First-principles data

PBEsol run on InGa2As3 in Imm2, at 2 GPa finished: longest distance from Ga to its first shell of neighbours = 2.445 Å, change in volume = -2.898 %
PBEsol run on InGa2P3 in Imm2, -1% biaxial strain in the (001) plane finished: longest distance from Ga to its first shell of neighbours = 2.365 Å, strain normal to the (001) plane = 0.954 %
PBEsol run on GaInAsSb in C2/m, No. 12, at 2 GPa finished: longest distance from Ga to its first shell of neighbours = 3.058 Å, change in volume = -2.830 %
PBEsol run on InGaNAs in Pm, No. 6, -1% uniaxial strain along [010] finished: longest distance from Ga to its first shell of neighbours = 2.118 Å, mean transverse strain = 0.267 %